Simulation summary

| Crystal | Space group | Case | Functional | Remark | Result |
|---|---|---|---|---|---|
| Ta₅Si (tantalum silicide) | R-3m, #166 | - | SevenNet-0 (machine-learned potential) | doubtful: the cells may differ in a second way, such as a distortion that only some of them made, so their differences needn't come from the stated change; without LO-TO splitting | highest Γ-point phonon frequency 461 cm⁻¹ |
| CaAg2In | Fm-3m | - | TPSS | - | atomic volume 21 Å³ per atom |
| In3AlP3Sb | R3m | - | PET-OMAD-S (machine-learned potential) | - | softest optical mode frequency at q = 0 (negative if unstable) 52.20 cm⁻¹ |
| MgNiTh₂N₄ (magnesium nickel thorium nitride) | Pmm2, #25 | +3% shear strain between [001] and [100] | HSE12s | doubtful | theoretical band gap E_g 1.7 eV |
| MgCd₃SeTe₃ | P3m1, #156 | -0.75% uniaxial strain along [11-20] | PET-MAD-S 1.6 (machine-learned potential) | - | softest optical mode frequency at q = 0 (negative if unstable) 18.96 cm⁻¹ |
| SO₃ | P2₁/c, #14 | +2.25% biaxial strain in the (001) plane | r2SCAN+D3(BJ) | - | E_strained − E_unstrained 1.885 meV atom⁻¹; half-trace of the in-plane stress tensor (compression negative) 0.964 GPa |
| Cs₃RbAu₂As₂ (cesium rubidium gold arsenide) | Pm, #6 | - | r2SCAN+SOC | - | formation energy per atom -0.6 eV/atom |
| Sn₂Te₂Se | C2/m, #12 | - | LDA | - | DOS near E_F (about ±0.4 eV) 0.478 states/eV per atom |